## NbMnPd2 (P4/mmm), Mo substituting for Nb, 1 in 8
r2SCAN meta-GGA results
remark: doubtful
average DOS within approximately ±0.4 eV of the Fermi level: 0.460 states/eV per atom
spin polarization P close to the Fermi level: -76.57 %
total spin moment per cell: 13.84 Bohr magnetons
highest spin moment of any atom: 3.588 Bohr magnetons

## Ti7VSi8 (Pmmm), Hf substituting for Ti (site 5 of 5), 7.14% Hf
r²SCAN+SOC results
average DOS within approximately ±0.4 eV of the Fermi level: 0.587 states/eV per atom

## Sn2In6Ag3Au5 (Pmm2, orthorhombic), neutral vacant Sn site (next to 1 Ag and 6 Au), 32-atom host supercell
r²SCAN+SOC results
remark: doubtful
average DOS within approximately ±0.4 eV of the Fermi level: 0.343 states/eV per atom

## La2Rh4ZnGe3 (C222), Si substituting for Ge (4-fold site), 1 in 9
rev-vdW-DF2 results
average DOS within approximately ±0.4 eV of the Fermi level: 0.609 states/eV per atom